Computed values

As1 Ga1 O4 (I4_1/amd) by DD-r2SCANH → theoretical Eg 4.98 eV
Ra2MgF6 (I4/mmm) by HSE06+BSE → real part of the complex refractive index at 589 nm with excitonic effects 1.619